First-principles data

| compound | case | functional | remark | result |
|---|---|---|---|---|
| Al25.8Si13.9O48.3N12.1 glass | - | r²SCAN+rVV10 | a learned potential made the glass | density ρ 3.001 g cm⁻³; E 149.157 GPa; average cation coordination 4.373; mean bond length ⟨d⟩ 1.786 Å; formation energy -2.694 eV/atom |
| niobium hafnium tantalum titanium oxide glass (Nb0.48Hf0.3Ta0.14Ti0.08O2.31) | - | r²SCAN+rVV10 | a learned potential made the glass; this method failed its lab check; its conductivities tend to be low | thermal conductivity at 600 K from Allen-Feldman theory 0.850 W/(m·K) |
| amorphous GeO2 | Gd on Ge's site | HSE06 hybrid DFT | this method failed its lab check; a learned potential made the glass | SD of the (0/-1) level above EV over sites 0.20 eV |
| Sc2O3 glass | substitutional Hf on the Sc site, site-averaged | HSE06 hybrid DFT | this method failed its lab check; a learned potential made the glass; the carrier often lies away from the defect | transition level ε(−1/+1) measured from the VBM 4.88 eV; transition level ε(−1/+1) measured down from the CBM 0.60 eV |
| silicon tantalum scandium oxide glass (Si0.7Ta0.24Sc0.06O2.09) | - | r2SCAN meta-GGA | a learned potential made the glass | computed electronic band gap taking tail states into account 3.967 eV |
| amorphous Al43Y27Si16Ta14 oxide | - | r2SCAN meta-GGA | a learned potential made the glass | formation energy -3.250 eV/atom |
| glassy Fe-P-Cr (21 at.% P and 9 at.% Cr, balance Fe) | - | r2SCAN meta-GGA | a learned potential made the glass | density ρ 6.97 g cm⁻³ |
| Ge-S-As glass (35 at.% S and 25 at.% As, balance Ge) | - | r²SCAN+rVV10 | a learned potential made the glass | density ρ 4.04 g cm⁻³ |
| Ti-Mg-Zr-N glass (28 at.% Mg, 23 at.% Zr and 19 at.% N, balance Ti) | - | r2SCAN meta-GGA | a learned potential made the glass; some cells are partly ordered; this method failed its lab check | total thermal conductivity at 100 K 1.49 W/(m·K); total thermal conductivity at 150 K 2.12 W/(m·K); total thermal conductivity at 200 K 2.70 W/(m·K); total thermal conductivity at 250 K 3.27 W/(m·K); total thermal conductivity at 400 K 4.93 W/(m·K); total thermal conductivity at 500 K 6.05 W/(m·K) |
| amorphous Si62N32H6 at 2.383 g/cm³ | - | r²SCAN+rVV10 | a learned potential made the glass; this method failed its lab check; its conductivities tend to be low | thermal conductivity at 100 K from Allen-Feldman theory 0.401 W/(m·K); thermal conductivity at 150 K from Allen-Feldman theory 0.573 W/(m·K); thermal conductivity at 200 K from Allen-Feldman theory 0.683 W/(m·K); thermal conductivity at 250 K from Allen-Feldman theory 0.756 W/(m·K); thermal conductivity at 400 K from Allen-Feldman theory 0.864 W/(m·K); thermal conductivity at 500 K from Allen-Feldman theory 0.897 W/(m·K) |
| amorphous Ge48Sb14Se27Te11 | - | r²SCAN+rVV10 | a learned potential made the glass | density ρ 5.213 g cm⁻³; E 34.410 GPa; average coordination number 3.177; mean bond length ⟨d⟩ 2.572 Å; formation energy -0.004 eV/atom |
| SiN0.724 glass (density 2.301 g/cm³) | - | r²SCAN+rVV10 | a learned potential made the glass | E 144.267 GPa; average coordination number 3.488; mean bond length ⟨d⟩ 1.946 Å; formation energy -0.621 eV/atom; pressure (−Tr(σ)/3) -6.415 GPa |
| aluminum sodium silicon oxide glass (Al0.43Na0.29Si0.28O1.35) | - | r²SCAN+rVV10 | a learned potential made the glass; this method failed its lab check; its conductivities tend to be low | thermal conductivity at 100 K from Allen-Feldman theory 0.457 W/(m·K); thermal conductivity at 150 K from Allen-Feldman theory 0.638 W/(m·K); thermal conductivity at 200 K from Allen-Feldman theory 0.761 W/(m·K); thermal conductivity at 250 K from Allen-Feldman theory 0.849 W/(m·K); thermal conductivity at 400 K from Allen-Feldman theory 0.996 W/(m·K); thermal conductivity at 500 K from Allen-Feldman theory 1.05 W/(m·K) |
| amorphous Ge28In10Te34S28 | - | r²SCAN+rVV10 | a learned potential made the glass | density ρ 4.752 g cm⁻³; E 25.963 GPa; average coordination number 2.923; mean bond length ⟨d⟩ 2.556 Å; formation energy -0.167 eV/atom |
| Al-Si-O glass (cation ratio Al:Si = 80:20) | - | r²SCAN+rVV10 | a learned potential made the glass | specific heat capacity in the harmonic approximation at 500 K 1.01 J/g·K; specific heat capacity in the harmonic approximation at 600 K 1.06 J/g·K |
| glassy Fe-B-Cr (17 at.% B and 10 at.% Cr, balance Fe) | - | r2SCAN meta-GGA | a learned potential made the glass | density ρ 7.26 g cm⁻³ |
| amorphous Fe79B15C6 | - | r2SCAN meta-GGA | a learned potential made the glass | specific heat capacity in the harmonic approximation at 500 K 0.506 J/g·K; specific heat capacity in the harmonic approximation at 600 K 0.515 J/g·K |
| InGaZnO4 glass | Pt interstitial defect, site-averaged | HSE06 hybrid DFT | this method missed its lab check; a learned potential made the glass | vertical charge transition level above the VBM, charge +3 to +2 2.02 eV; EC − Et, vertical transition +3 → +2 0.67 eV; vertical charge transition level above the VBM, charge +1 to +2 0.74 eV; EC − Et, vertical transition +1 → +2 1.95 eV; vertical charge transition level above the VBM, charge 0 to +1 0.81 eV; EC − Et, vertical transition 0 → +1 1.88 eV |
| Te-Ge-Sb glass (40 at.% Ge and 9 at.% Sb, balance Te) | - | r²SCAN+rVV10 | a learned potential made the glass | specific heat capacity in the harmonic approximation at 500 K 0.235 J/g·K; specific heat capacity in the harmonic approximation at 600 K 0.236 J/g·K |
| SrTiO3 glass | substitutional H on the O site, site-averaged | HSE06 hybrid DFT | this method missed its lab check; a learned potential made the glass; only 1 of 6 sites gave a value | vertical charge transition level above the VBM, charge -1 to 0 3.17 eV; EC − Et, vertical transition -1 → 0 1.84 eV |
| amorphous Hf48Y20Al17La15 oxynitride with 50% N | - | r²SCAN+rVV10 | a learned potential made the glass | amorphous limit of thermal conductivity (Cahill–Pohl) at 300 K 0.85 W/(m·K); high-temperature limit of the Cahill-Pohl minimum thermal conductivity 0.93 W/(m·K); vL 4.83 km s⁻¹; transverse sound velocity vt 2.50 km s⁻¹ |
| Al32.5Mg10.8O51N5.7 glass | - | r²SCAN+rVV10 | a learned potential made the glass | amorphous limit of thermal conductivity (Cahill–Pohl) at 300 K 1.4 W/(m·K); high-temperature limit of the Cahill-Pohl minimum thermal conductivity 1.9 W/(m·K); vL 7.88 km s⁻¹; transverse sound velocity vt 4.36 km s⁻¹ |
| SiO2 glass | substitutional Y on the Si site | HSE06 hybrid DFT | this method failed its lab check; a learned potential made the glass; HSE06 spreads holes too much in silica | SD of the (0/-1) level above EV over sites 0.39 eV |
| amorphous Ge34As21Se45 | - | r²SCAN+rVV10 | a learned potential made the glass | density ρ 4.544 g cm⁻³; E 22.757 GPa; average coordination number 2.883; mean bond length ⟨d⟩ 2.437 Å; formation energy -0.094 eV/atom |
| amorphous Ge32Si29Te39 | - | r2SCAN meta-GGA | a learned potential made the glass | zero-frequency dielectric constant 17.866 |
| amorphous Zn79In21 oxide | - | r²SCAN+rVV10 | a learned potential made the glass | specific heat capacity in the harmonic approximation at 100 K 0.217 J/g·K; specific heat capacity in the harmonic approximation at 150 K 0.307 J/g·K; specific heat capacity in the harmonic approximation at 200 K 0.374 J/g·K; specific heat capacity in the harmonic approximation at 250 K 0.422 J/g·K; specific heat capacity in the harmonic approximation at 300 K 0.455 J/g·K; specific heat capacity in the harmonic approximation at 400 K 0.495 J/g·K |
| indium gallium magnesium oxide glass (In0.58Ga0.24Mg0.18O1.41) | - | r²SCAN+rVV10 | a learned potential made the glass | specific heat capacity in the harmonic approximation at 100 K 0.179 J/g·K; specific heat capacity in the harmonic approximation at 150 K 0.268 J/g·K; specific heat capacity in the harmonic approximation at 200 K 0.337 J/g·K; specific heat capacity in the harmonic approximation at 250 K 0.387 J/g·K; specific heat capacity in the harmonic approximation at 300 K 0.423 J/g·K; specific heat capacity in the harmonic approximation at 400 K 0.468 J/g·K |
| indium tungsten aluminum oxide glass (In0.73W0.17Al0.1O1.755) | - | r²SCAN+rVV10 | a learned potential made the glass | optical dielectric constant 4.21; zero-frequency dielectric constant 14.9 |
| Si19.3B12.1Al8.9O38.8N20.9 glass | - | r²SCAN with HSE06's shift | a learned potential made the glass | computed band gap energy by the Tauc method 5.257 eV; real part of the refractive index at 633 nm 1.692 |
| Hf-Y-La-O glass (cation ratio Hf:Y:La = 82:10:8) | - | r²SCAN+rVV10 | a learned potential made the glass | optical dielectric constant 4.34; zero-frequency dielectric constant 19.9 |
| amorphous Ge40S33Te27 | - | r²SCAN+rVV10 | a learned potential made the glass; this method failed its lab check; its conductivities tend to be low | thermal conductivity at 300 K from Allen-Feldman theory 0.161 W/(m·K); thermal diffusivity κ/(ρc) at 300 K 0.120 mm²/s |
| zirconium lanthanum silicon oxide glass (Zr0.7La0.16Si0.14O1.92) | - | r²SCAN+rVV10 | a learned potential made the glass; this method failed its lab check; its conductivities tend to be low | thermal conductivity at 100 K from Allen-Feldman theory 0.442 W/(m·K); thermal conductivity at 150 K from Allen-Feldman theory 0.617 W/(m·K); thermal conductivity at 200 K from Allen-Feldman theory 0.740 W/(m·K); thermal conductivity at 250 K from Allen-Feldman theory 0.825 W/(m·K); thermal conductivity at 400 K from Allen-Feldman theory 0.958 W/(m·K); thermal conductivity at 500 K from Allen-Feldman theory 0.999 W/(m·K) |